Calculated properties

compound  symmetry  functional  density [g/cm³]  mean distance to the nearest neighbour [Å]  lattice constant a [Å]  lattice constant c [Å]  mean distance from the Re site to its 8 nearest neighbours [Å]
Hf2RePt  P4/mmm  r2SCAN meta-GGA  17.31  2.834  3.328  6.393  2.824